Crystal, Space group, System, Theory, Remark, "Effective energy of formation of the defect at low temperature, stoichiometric crystal [eV]"
hexagonal Al3Zr4, #191, Zr_Al center, RPBE + dilute-defect thermodynamics, not checked against measurements, 1.39